{"compound": "CO2 on the bare palladium (111) surface", "system": "undissociated, 0.95 molecules/nm²", "method": "r2SCAN+rVV10", "Bader charge on the adsorbate (net, positive for electron loss) [e]": -0.04, "change in work function on adsorption (ΔΦ) [eV]": -0.14}
{"compound": "Ir(CH2CHCH2)3* on NH-precovered Ir(111), 5.6 NH nm⁻²", "system": "surface cell area 1.61 nm²", "method": "rev-vdW-DF2", "remark": "the layer has a lower arrangement that the search missed; the search may have missed a lower arrangement of the layer", "Bader charge on the adsorbate (net) [e]": 0.03, "ΔΦ_ads [eV]": -0.01, "top harmonic vibrational frequency of the adsorbed species [cm-1]": 3108}
{"compound": "Cu(CF3C(O)CC(CF3)O)(cod) adsorbed on Al/Cu-terminated η2-CuAl(001) (axes b < c < a)", "system": "cod: 1,5-cyclooctadiene", "method": "rev-vdW-DF2", "remark": "some starts fell apart, so it may be short-lived", "Bader charge on the adsorbate (net) [e]": -1.58, "adsorption-induced work function shift Δφ for a surface area of 1.48 nm² per adsorbate [eV]": -0.11, "top harmonic vibrational frequency of the adsorbed species [cm-1]": 3063}
{"compound": "CoCl2 adsorbed on Si-terminated CoSi2(111) precovered with 5.4 Co per nm²", "system": "1.12 nm² cell", "method": "rev-vdW-DF2", "Bader charge on the adsorbate (net) [e]": -0.52, "ΔΦ_ads [eV]": 0.55, "top harmonic vibrational frequency of the adsorbed species [cm-1]": 290}
{"compound": "adsorbed BCl3 on fluorinated monoclinic-phase ZrO2(001) with a bridging F density of 7.5 nm⁻²", "system": "undissociated, 0.93 molecules/nm²", "method": "r2SCAN+rVV10", "remark": "partly dissociated, with a bond stretched by over 18%", "Bader charge on the adsorbate (net, positive for electron loss) [e]": 0.11, "adsorbate-induced shift of the vacuum level [eV]": 0.92}
{"compound": "CF2 on the bare silver (111) surface", "system": "undissociated, 0.87 molecules/nm²", "method": "r2SCAN+rVV10", "Bader charge on the adsorbate (net, positive for electron loss) [e]": -0.30, "change in work function on adsorption (ΔΦ) [eV]": 0.11}
{"compound": "CH2* on p-cymene-precovered Ru(0001) (0.6 cymene/nm²)", "system": "1.59 nm² cell, cymene: p-cymene", "method": "rev-vdW-DF2", "Bader charge on the adsorbate (net) [e]": -0.48, "ΔΦ_ads [eV]": -0.11, "top harmonic vibrational frequency of the adsorbed species [cm-1]": 2943}
{"compound": "ZrCl4 adsorbate on a clean GaP(110) substrate", "system": "undissociated, 0.80 molecules/nm²", "method": "r2SCAN+rVV10", "Bader charge on the adsorbate (net, positive for electron loss) [e]": -0.10, "adsorbate-induced shift of the vacuum level [eV]": 0.42}
{"compound": "CH3NCH on the (101) face of Al/Cu-terminated θ-CuAl2", "method": "rev-vdW-DF2", "Bader charge on the adsorbate (net) [e]": -1.16, "adsorption-induced work function shift Δφ for a surface area of 1.41 nm² per adsorbate [eV]": -0.47, "top harmonic vibrational frequency of the adsorbed species [cm-1]": 3019}
{"compound": "Zr(NEtMe)4 adsorbed on α-cristobalite SiO2(101) with 4.9 F per nm²", "system": "undissociated, 0.61 molecules/nm²", "method": "r2SCAN+rVV10", "Bader charge on the adsorbate (net, positive for electron loss) [e]": 0.06, "adsorbate-induced shift of the vacuum level [eV]": -0.05}
{"compound": "Ti(N(CH3)2)2Cl2 adsorbed on Al-terminated γ-TiAl(110) precovered with 5.8 C2H5 per nm²", "system": "surface cell area 1.37 nm²", "method": "rev-vdW-DF2", "remark": "the surface itself rearranges; may include a further rebuilding of the surface", "Bader charge on the adsorbate (net) [e]": 0.01, "ΔΦ_ads [eV]": 0.34, "top harmonic vibrational frequency of the adsorbed species [cm-1]": 3025}
{"compound": "Sc(MeCp) adsorbed on Sc/Si-terminated ScSi(010) (axes c < a < b)", "method": "rev-vdW-DF2", "Bader charge on the adsorbate (net) [e]": 0.02, "adsorption-induced work function shift Δφ for a surface area of 1.16 nm² per adsorbate [eV]": 0.03, "top harmonic vibrational frequency of the adsorbed species [cm-1]": 3129}
{"compound": "BH3 adsorbed at the bare (100) face of cubic TaN, distorted", "system": "undissociated, 0.65 molecules/nm²", "method": "r2SCAN+rVV10", "remark": "the thin slab distorts; the surface is metastable, as it has a lower form", "Bader charge on the adsorbate (net, positive for electron loss) [e]": 0.12, "change in work function on adsorption (ΔΦ) [eV]": 0.13}
{"compound": "Mo(acac)3 adsorbed on Mo(110) precovered with 6.8 NH per nm²", "system": "1.75 nm² cell, acac: acetylacetonate", "method": "rev-vdW-DF2", "Bader charge on the adsorbate (net) [e]": -2.87, "ΔΦ_ads [eV]": -0.22, "top harmonic vibrational frequency of the adsorbed species [cm-1]": 3088}
{"compound": "CO adsorbed on a diamond (111) slab with each outermost C capped by one H", "system": "undissociated, 1.14 molecules/nm²", "method": "r2SCAN+rVV10", "Bader charge on the adsorbate (net, positive for electron loss) [e]": -0.01, "adsorbate-induced shift of the vacuum level [eV]": -0.01}
{"compound": "CO adsorbed on β-Si3N4(10-10) with 4.5 NH2 and 4.5 NH per nm²", "system": "coverage 0.76 per nm², intact", "method": "r2SCAN+rVV10", "Bader charge on the adsorbate (net, positive for electron loss) [e]": -0.02, "adsorbate-induced shift of the vacuum level [eV]": 0.02}
{"compound": "SiHI2 on iPr-amd-precovered Ni/Si-terminated NiSi(111) (1.3 iPr-amd/nm²)", "system": "1.54 nm² cell, iPr-amd: N,N'-diisopropylacetamidinate", "method": "rev-vdW-DF2", "Bader charge on the adsorbate (net) [e]": -0.23, "ΔΦ_ads [eV]": 0.50, "top harmonic vibrational frequency of the adsorbed species [cm-1]": 2073}
{"compound": "B2H6 adsorbed on freestanding monolayer h-BN", "system": "undissociated, 0.74 molecules/nm²", "method": "r2SCAN+rVV10", "Bader charge on the adsorbate (net, positive for electron loss) [e]": -0.01, "adsorbate-induced shift of the vacuum level [eV]": 0.03}
{"compound": "Mo(PF3)5/Mo5Si3(110) (Si-terminated)", "method": "rev-vdW-DF2", "Bader charge on the adsorbate (net) [e]": -0.21, "adsorption-induced work function shift Δφ for a surface area of 1.68 nm² per adsorbate [eV]": 0.12, "top harmonic vibrational frequency of the adsorbed species [cm-1]": 869}
{"compound": "Co(acac)2 adsorbed on Co/Si-terminated CoSi(100) precovered with 3.8 I per nm²", "system": "1.56 nm² cell, acac: acetylacetonate", "method": "rev-vdW-DF2", "remark": "a pose with a barely broken bond is lower; an adsorbed state may be short-lived; the search may have missed a lower arrangement of the layer", "Bader charge on the adsorbate (net) [e]": -0.21, "ΔΦ_ads [eV]": -0.85, "top harmonic vibrational frequency of the adsorbed species [cm-1]": 3116}
{"compound": "Hf(HCl)Cp(NH)Cl adsorbed on Hf/N-terminated HfN(100)", "method": "rev-vdW-DF2", "remark": "some starts fell apart, so it may be short-lived", "Bader charge on the adsorbate (net) [e]": -1.97, "adsorption-induced work function shift Δφ for a surface area of 1.03 nm² per adsorbate [eV]": 0.08, "top harmonic vibrational frequency of the adsorbed species [cm-1]": 3428}
{"compound": "atomic F adsorbed on Si-terminated IrSi(011) (axes b < a < c) precovered with 10.2 F per nm²", "system": "surface cell area 1.57 nm²", "method": "rev-vdW-DF2", "remark": "the surface itself rearranges; the layer rearranges into a lower form than its reference; an adsorbed state may be short-lived; the layer has a lower arrangement that the search missed; the search may have missed a lower arrangement of the layer; may include a further rebuilding of the surface", "Bader charge on the adsorbate (net) [e]": -0.82, "ΔΦ_ads [eV]": 0.14, "top harmonic vibrational frequency of the adsorbed species [cm-1]": 666}
{"compound": "adsorbed Mo(PF3)6 on tetragonal MoSi2(112) (Si termination, 19.4 Mo/nm² preadsorbed)", "system": "surface cell area 1.65 nm²", "method": "rev-vdW-DF2", "Bader charge on the adsorbate (net) [e]": -0.23, "ΔΦ_ads [eV]": -0.61, "top harmonic vibrational frequency of the adsorbed species [cm-1]": 897}
{"compound": "SiH2I adsorbed on Si-terminated NbSi2(10-12) precovered with 16.9 Nb per nm²", "system": "1.53 nm² cell", "method": "rev-vdW-DF2", "remark": "an adsorbed state may be short-lived; the layer has a lower arrangement that the search missed; the layer is metastable", "Bader charge on the adsorbate (net) [e]": -0.91, "ΔΦ_ads [eV]": 0.50, "top harmonic vibrational frequency of the adsorbed species [cm-1]": 1406}
{"compound": "Ru(CO)4 adsorbed on Ru/Si-terminated CsCl-type RuSi(110) precovered with 16.5 Ru per nm²", "system": "surface cell area 0.97 nm²", "method": "rev-vdW-DF2", "remark": "the program warned about an electronic state; an adsorbed state may be short-lived; it may split as it lands", "Bader charge on the adsorbate (net) [e]": -1.27, "ΔΦ_ads [eV]": 0.38, "top harmonic vibrational frequency of the adsorbed species [cm-1]": 2015}
{"compound": "surface-bound Ni(CH3C(O)CHC(CH2)O) on Ni2Al3 (10-11), Al-terminated", "method": "rev-vdW-DF2", "Bader charge on the adsorbate (net) [e]": -4.47, "adsorption-induced work function shift Δφ for a surface area of 1.21 nm² per adsorbate [eV]": -0.02, "top harmonic vibrational frequency of the adsorbed species [cm-1]": 3034}
{"compound": "CHCHCCHCHCHCCO adsorbed on the Rh(100) surface", "method": "rev-vdW-DF2", "Bader charge on the adsorbate (net) [e]": -0.85, "adsorption-induced work function shift Δφ for a surface area of 1.16 nm² per adsorbate [eV]": -0.41, "top harmonic vibrational frequency of the adsorbed species [cm-1]": 3040}
{"compound": "adsorbed CH3CHCHC on Si–Ti-terminated C54-TiSi2(131) (lattice constants ordered a < b < c)", "method": "rev-vdW-DF2", "Bader charge on the adsorbate (net) [e]": -1.94, "adsorption-induced work function shift Δφ for a surface area of 1.11 nm² per adsorbate [eV]": -0.36, "top harmonic vibrational frequency of the adsorbed species [cm-1]": 3017}
{"compound": "Ru(tmm)(CO)3 adsorbed on Al-terminated RuAl(100) precovered with 22.3 Ru per nm²", "system": "1.61 nm² cell, tmm: trimethylenemethane", "method": "rev-vdW-DF2", "remark": "an adsorbed state may be short-lived; it may split as it lands; the search may have missed a lower arrangement of the layer", "Bader charge on the adsorbate (net) [e]": -1.03, "ΔΦ_ads [eV]": -0.06, "top harmonic vibrational frequency of the adsorbed species [cm-1]": 3073}
{"compound": "cyclo[C(CH)CCHCHCH] adsorbed on Si-terminated PtSi(011) (axes b < a < c) precovered with 15.8 Si per nm²", "system": "1.58 nm² cell", "method": "rev-vdW-DF2", "remark": "the surface itself rearranges; the search may have missed a lower arrangement of the layer", "Bader charge on the adsorbate (net) [e]": -2.16, "ΔΦ_ads [eV]": -0.25, "top harmonic vibrational frequency of the adsorbed species [cm-1]": 3123}
{"compound": "SiH3(NMe2) adsorbed on Si(100)-(2×1), with one Br on each dimer atom", "system": "coverage 0.85 per nm², intact", "method": "r2SCAN+rVV10", "Bader charge on the adsorbate (net, positive for electron loss) [e]": 0.03, "adsorbate-induced shift of the vacuum level [eV]": -0.14}
{"compound": "AlH3(N(CH3)3) adsorbed on Al/Ir-terminated IrAl(110) precovered with 2.9 CH2CHCH2 per nm²", "system": "1.02 nm² cell", "method": "rev-vdW-DF2", "remark": "a bond is so stretched that an adsorbate may be little more than its pieces", "Bader charge on the adsorbate (net) [e]": 0.82, "ΔΦ_ads [eV]": -1.39, "top harmonic vibrational frequency of the adsorbed species [cm-1]": 3055}